| Crystal | Space group | System | Method | Result |
|---|---|---|---|---|
| Cr3P2SiTi3 | No. 189 | - | r²SCAN | highest magnetic moment on any atom 2.17 Bohr magnetons; spontaneous magnetization 0.50 T; absolute value of the spin polarization at E_F 6 %; energetic preference for ferromagnetism over the lowest-lying alternative ordering 58 meV per magnetic atom |
| Ag2F6Pd | No. 162 | - | r²SCAN | net magnetic moment μ 0.00 μB/atom |
| BNaO4Ti | No. 188 | compare: mixture | PBEsol against the same mixture | PBEsol energy relative to the mixture of competing phases 69 meV/atom |
| NaLaAlF7 | P21 | - | a learned potential, on a structure that the potential relaxed and DFT didn't | volume after relaxation with a machine-learning interatomic potential instead of DFT 12.70 Å3/atom; E_f (MLIP energy and geometry, not DFT-relaxed) -3.960 eV per atom; MLP-predicted formation energy with respect to competing phases for a structure relaxed by the MLP only, without DFT 34 meV/atom |